Computed values

Within PBEsol, ordered Al<sub>4.5</sub>In<sub>1.5</sub>N (space group P-3m1) (at the lattice parameters of Sc<sub>9</sub>In<sub>3</sub>N<sub>2</sub>) is found to have a density of states within about 0.4 eV of the Fermi energy of 0.366 states/eV per atom.
Within PBEsol, WVO<sub>4</sub> (space group I4<sub>1</sub>md) is found to have a density of states within about 0.4 eV of the Fermi energy of 0.400 states/eV per atom.
Within PBEsol, RhPb<sub>2</sub> (space group Fddd) (at the lattice parameters of RhIn<sub>2</sub>) is found to have a density of states within about 0.4 eV of the Fermi energy of 0.500 states/eV per atom.
Hf<sub>3</sub>Zr<sub>2</sub>MnGaSb<sub>2</sub> (space group Amm2) (AFM, alternating (001) planes) was studied in r2SCAN, where its density of states within about 0.4 eV of the Fermi energy equals 0.470 states/eV per atom, its largest atomic spin magnetic moment equals 4.185 μ_B and its energy difference ΔE with respect to the ferromagnetically initialised state equals -9.77 meV per Mn atom.
Within PBEsol, V9S8 (space group P1) is found to have a density of states within about 0.4 eV of the Fermi energy of 0.601 states/eV per atom.
Within mBEEF, La5Cd2Sn (space group I4/mcm) (-3.6% biaxial strain in the (001) plane) is found to have a density of states within about 0.4 eV of the Fermi energy of 1.317 states/eV per atom.
Within r2SCAN, PbGe<sub>14</sub>Si (space group P3m1) (under 1 GPa) is found to have a density of states within about 0.4 eV of the Fermi energy of 0.095 states/eV per atom.
Within PBEsol, Mo<sub>2</sub>CuAl<sub>2</sub>Ga (space group I4/mmm) is found to have a density of states within about 0.4 eV of the Fermi energy of 0.562 states/eV per atom.
Within PBEsol, NiIn5 (space group I4/mcm) (-0.75% biaxial strain in the (001) plane) is found to have a density of states within about 0.4 eV of the Fermi energy of 0.360 states/eV per atom, an energy relative to the unstrained structure of 0.393 meV per atom and a direction-averaged in-plane stress σ<sub>ip</sub> (positive for tension) of -0.608 GPa.
CTe<sub>2</sub> (space group Pa-3) was studied in LAK, where its density of states within about 0.4 eV of the Fermi energy equals 0.465 states/eV per atom.
Mn4FeRu3Ni4Al4 (space group P-43m) (on the lattice of Mn4FeRu3Ni4Ga4) was studied in BEEF-vdW, where its density of states within about 0.4 eV of the Fermi energy equals 0.676 states/eV per atom, its spin polarization near the Fermi level equals 61.18 % and its largest atomic spin magnetic moment equals 3.078 μ_B.
Mo<sub>2</sub>ReSnS<sub>8</sub> (space group Amm2) was studied in r2SCAN+D3(BJ), where its density of states within about 0.4 eV of the Fermi energy equals 0.268 states/eV per atom and its energy per atom referenced to the Pmm2-ordered phase with 57% unlike pairs equals -7.786 meV per atom.